{"formula": "PdS", "sg": "P63/mmc", "case": "+1% biaxial strain in the (0001) plane", "xc": "r2SCAN", "lowest optical phonon at the zone centre (negative if imaginary) [cm⁻¹]": 79.33}
{"formula": "Ru2NiSn", "sg": "P4/mmm", "xc": "HISS", "lowest optical phonon at the zone centre (negative if imaginary) [cm⁻¹]": 96.08}
{"formula": "Li2AgAsI6", "sg": "R-3", "xc": "PBEsol", "lowest optical phonon at the zone centre (negative if imaginary) [cm⁻¹]": 42.78}
{"formula": "ScPtCuGa", "sg": "F-43m", "xc": "PET-OMat-S (machine-learned potential)", "lowest optical phonon at the zone centre (negative if imaginary) [cm⁻¹]": 72.63}
{"formula": "Zr2PdSi2", "sg": "Immm", "xc": "PET-OMat-S (machine-learned potential)", "lowest optical phonon at the zone centre (negative if imaginary) [cm⁻¹]": 117.2}
{"formula": "MgCd2SSe2", "sg": "P3m1", "xc": "PET-OMat-S (machine-learned potential)", "lowest optical phonon at the zone centre (negative if imaginary) [cm⁻¹]": 45.06}
{"formula": "Co2BC", "sg": "P-6m2", "xc": "SevenNet-l3i5 (machine-learned potential)", "lowest optical phonon at the zone centre (negative if imaginary) [cm⁻¹]": 79.11}
{"formula": "B2NSb", "case": "sheet, +2.25% biaxial strain in its plane", "xc": "r2SCAN", "lowest optical phonon at the zone centre (negative if imaginary) [cm⁻¹]": 140.7}
{"formula": "Cd3Mg2S3Te2", "sg": "I-4m2", "xc": "PBEsol", "lowest optical phonon at the zone centre (negative if imaginary) [cm⁻¹]": 34.42}
{"formula": "PbCdSTe", "sg": "I-4m2", "xc": "SevenNet-l3i5 (machine-learned potential)", "lowest optical phonon at the zone centre (negative if imaginary) [cm⁻¹]": -91.86}
{"formula": "Rh4Co2In2BC", "sg": "I4/mmm", "xc": "PET-OMat-S (machine-learned potential)", "lowest optical phonon at the zone centre (negative if imaginary) [cm⁻¹]": 40.71}
{"formula": "HfRuSi", "sg": "Pnma", "xc": "PET-OMat-S (machine-learned potential)", "lowest optical phonon at the zone centre (negative if imaginary) [cm⁻¹]": 94.83}